DFT results

r2SCAN gives orthorhombic Au6Rh2Ti (Immm, No. 71) an average distance between Au and its 12 nearest neighbours of 2.861 angstrom.